First-principles data

formula & method & remark & result \\
\hline
Ibam Ba2ZnAs2(110) on Pnma MoO3(100) & r2SCAN+rVV10 with HSE06 band edges & - & valence band step from MoO$_3$ to Ba$_2$ZnAs$_2$ 2.33 eV; conduction band step from MoO$_3$ to Ba$_2$ZnAs$_2$ 0.241 eV \\
R3m MoS2(0001) on F-43m InAs(110), fit 2 & r2SCAN+rVV10 with HSE06 band edges & - & valence band step from InAs to MoS$_2$ -0.455 eV; conduction band step from InAs to MoS$_2$ 0.665 eV \\
GaBO$_3$ (10$\bar{1}$1)/rhombohedral Al$_2$O$_3$ (01$\bar{1}$2) heterointerface & r2SCAN+rVV10 with HSE06 band edges & - & valence band step from Al$_2$O$_3$ to GaBO$_3$ -0.114 eV; conduction band step from Al$_2$O$_3$ to GaBO$_3$ -2.00 eV \\
Fm-3m MnO(100) on P42/mnm TiO2(110) & r2SCAN+rVV10 with HSE06 band edges & - & valence band step from TiO$_2$ to MnO 1.43 eV; conduction band step from TiO$_2$ to MnO 1.06 eV \\
SrCaGe (001)/ZnAs$_2$ (100) heterointerface & r2SCAN+rVV10 with HSE06 band edges & - & valence band step from ZnAs$_2$ to SrCaGe 0.370 eV; conduction band step from ZnAs$_2$ to SrCaGe 0.346 eV \\
MgAl$_2$C$_2$ (0001)/Pr$_2$O$_2$Te (101) heterointerface & r2SCAN+rVV10 with HSE06 band edges & 4f levels left out & valence band step from Pr$_2$O$_2$Te to MgAl$_2$C$_2$ 0.151 eV; conduction band step from Pr$_2$O$_2$Te to MgAl$_2$C$_2$ 0.430 eV \\
Zr$_3$GeO$_8$ (001)/GaGeTe (0001) heterointerface & r2SCAN+rVV10 with HSE06 band edges & - & valence band step from GaGeTe to Zr$_3$GeO$_8$ -4.10 eV; conduction band step from GaGeTe to Zr$_3$GeO$_8$ 0.812 eV \\
R-3m NaHoS2(10-14) on Pnma Sb2S3(100) & r2SCAN+rVV10 with HSE06 band edges & 4f levels left out & valence band step from Sb$_2$S$_3$ to NaHoS$_2$ 0.0741 eV; conduction band step from Sb$_2$S$_3$ to NaHoS$_2$ 1.40 eV \\
InGaP$_2$ (100) [zincblende (110)]/InGaO$_3$ (11$\bar{2}$0) heterointerface & r2SCAN+rVV10 with HSE06 band edges & - & valence band step from InGaO$_3$ to InGaP$_2$ 2.54 eV; conduction band step from InGaO$_3$ to InGaP$_2$ 1.03 eV \\
Cs$_2$SnCl$_6$ (110)/PbSe (110) heterointerface & r2SCAN+rVV10 with HSE06 band edges & - & valence band step from PbSe to Cs$_2$SnCl$_6$ -3.65 eV; conduction band step from PbSe to Cs$_2$SnCl$_6$ -0.0412 eV \\
F-43m InSb(100) on Fm-3m CaS(100) & r2SCAN+rVV10 with HSE06 band edges & - & valence band step from CaS to InSb 2.09 eV; conduction band step from CaS to InSb -1.22 eV \\
NaYS$_2$ (10$\bar{1}$1)/YCuS$_2$ (001) heterointerface, coincidence cell 2 & r2SCAN+rVV10 with HSE06 band edges & - & valence band step from YCuS$_2$ to NaYS$_2$ -0.274 eV; conduction band step from YCuS$_2$ to NaYS$_2$ 0.256 eV \\
Ba$_3$P$_{14}$ (10$\bar{1}$)/Si$_3$Ge (112) [diamond structure (110)] heterointerface & r2SCAN+rVV10 with HSE06 band edges & - & valence band step from Si$_3$Ge to Ba$_3$P$_{14}$ -1.22 eV; conduction band step from Si$_3$Ge to Ba$_3$P$_{14}$ 0.387 eV \\
CaS (100)/Cu$_2$CdSnS$_4$ (001) heterointerface & r2SCAN+rVV10 with HSE06 band edges & - & valence band step from Cu$_2$CdSnS$_4$ to CaS -0.612 eV; conduction band step from Cu$_2$CdSnS$_4$ to CaS 1.71 eV \\
MgB$_4$ (100)/WSe$_2$ (0001) heterointerface & r2SCAN+rVV10 with HSE06 band edges & - & valence band step from WSe$_2$ to MgB$_4$ 1.78 eV; conduction band step from WSe$_2$ to MgB$_4$ 1.03 eV \\
Bi$_2$MoO$_6$ (100)/La$_2$Si$_2$O$_7$ (011) heterointerface & r2SCAN+rVV10 with HSE06 band edges & - & valence band step from La$_2$Si$_2$O$_7$ to Bi$_2$MoO$_6$ 0.211 eV; conduction band step from La$_2$Si$_2$O$_7$ to Bi$_2$MoO$_6$ -3.69 eV \\
MgO (100)/TbNiSb (110) heterointerface, coincidence cell 3 & r2SCAN+rVV10 with HSE06 band edges & 4f levels left out & valence band step from TbNiSb to MgO -3.60 eV; conduction band step from TbNiSb to MgO 2.65 eV \\
InGaSb$_2$ (001) [zincblende (100)]/As$_2$Te$_3$ (201) heterointerface & r2SCAN+rVV10 with HSE06 band edges & - & valence band step from As$_2$Te$_3$ to InGaSb$_2$ 0.681 eV; conduction band step from As$_2$Te$_3$ to InGaSb$_2$ 0.128 eV \\
RbTmO$_2$ (0001)/MoSe$_2$ (0001) heterointerface & r2SCAN+rVV10 with HSE06 band edges & 4f levels left out & valence band step from MoSe$_2$ to RbTmO$_2$ 0.413 eV; conduction band step from MoSe$_2$ to RbTmO$_2$ 4.13 eV \\
CdAs$_2$ (100)/CsS (101) heterointerface & r2SCAN+rVV10 with HSE06 band edges & - & valence band step from CsS to CdAs$_2$ 0.897 eV; conduction band step from CsS to CdAs$_2$ -0.897 eV \\
LaInO$_3$ (001)/Cu$_2$O (110) heterointerface & r2SCAN+rVV10 with HSE06 band edges & - & valence band step from Cu$_2$O to LaInO$_3$ -2.20 eV; conduction band step from Cu$_2$O to LaInO$_3$ 0.201 eV \\
tetragonal ZrO$_2$ (101)/InSe (0001) (P$\bar{6}$m2) heterointerface & r2SCAN+rVV10 with HSE06 band edges & - & valence band step from InSe to ZrO$_2$ -2.22 eV; conduction band step from InSe to ZrO$_2$ 2.38 eV \\
MgAl$_2$Se$_4$ (0001)/Ag$_2$O (100) heterointerface & r2SCAN+rVV10 with HSE06 band edges & - & valence band step from Ag$_2$O to MgAl$_2$Se$_4$ -0.593 eV; conduction band step from Ag$_2$O to MgAl$_2$Se$_4$ 0.335 eV \\
SnSb$_2$Te$_4$ (0001)/CaF$_2$ (110) heterointerface, coincidence cell 3 & r2SCAN+rVV10 with HSE06 band edges & - & valence band step from CaF$_2$ to SnSb$_2$Te$_4$ 4.07 eV; conduction band step from CaF$_2$ to SnSb$_2$Te$_4$ -5.20 eV \\
cubic CdS (110)/BaS (100) heterointerface & r2SCAN+rVV10 with HSE06 band edges & - & valence band step from BaS to CdS 0.219 eV; conduction band step from BaS to CdS -0.736 eV \\
P42/nmc HgI2(001) on I41/a HfGeO4(001) & r2SCAN+rVV10 with HSE06 band edges & - & valence band step from HfGeO$_4$ to HgI$_2$ 2.65 eV; conduction band step from HfGeO$_4$ to HgI$_2$ -1.82 eV \\
RbLuS$_2$ (10$\bar{1}$1)/Si (100) heterointerface, coincidence cell 2 & r2SCAN+rVV10 with HSE06 band edges & - & valence band step from Si to RbLuS$_2$ -1.51 eV; conduction band step from Si to RbLuS$_2$ 0.604 eV \\
C2/m In2Ge2O7(110) on P3121 Te(10-10) & r2SCAN+rVV10 with HSE06 band edges & - & valence band step from Te to In$_2$Ge$_2$O$_7$ -3.70 eV; conduction band step from Te to In$_2$Ge$_2$O$_7$ -0.235 eV \\
SrHCl (001)/Ca$_4$Sb$_2$O (001) heterointerface & r2SCAN+rVV10 with HSE06 band edges & - & valence band step from Ca$_4$Sb$_2$O to SrHCl -3.28 eV; conduction band step from Ca$_4$Sb$_2$O to SrHCl 0.396 eV \\
Ba$_3$SiO$_5$ (112)/HfSe$_3$ (001) heterointerface & r2SCAN+rVV10 with HSE06 band edges & - & valence band step from HfSe$_3$ to Ba$_3$SiO$_5$ 0.400 eV; conduction band step from HfSe$_3$ to Ba$_3$SiO$_5$ 4.51 eV \\
MgTa$_2$O$_6$ (100)/TiO$_2$ (100) (P4$_2$/mnm) heterointerface & r2SCAN+rVV10 with HSE06 band edges & - & valence band step from TiO$_2$ to MgTa$_2$O$_6$ -0.308 eV; conduction band step from TiO$_2$ to MgTa$_2$O$_6$ 0.761 eV \\
cubic GaN (110)/SrSnO$_3$ (001) heterointerface & r2SCAN+rVV10 with HSE06 band edges & - & valence band step from SrSnO$_3$ to GaN 1.54 eV; conduction band step from SrSnO$_3$ to GaN 0.975 eV \\